Calculations on a surface Si atom (bonded to 3 O, and to S of the adsorbate; 1.8 Å below the adsorbate-free surface's top heavy atom) beside the adsorbed product of the step OH* + EtSH → SEt* + H2O on α-cristobalite SiO2(101) with 4.9 single silanols per nm² (coverage 0.61 per nm²) with r2SCAN+rVV10 (remark: the product may have lower forms) yield a min. Si-O bond distance of 1.61 Å, a longest Si–O bond of 1.62 Å and an interatomic distance of the Si-S bond (substrate to adsorbate) of 2.12 Å.